crystal	space group	case	theory	near-Fermi-level density of states (DOS, window half-width ≈ 0.4 eV) [states/eV per atom]
MgAu2Sn	P4/mmm	neutral boron interstitial defect, periodic cell with 32 atoms	r2SCAN+rVV10+SOC	0.308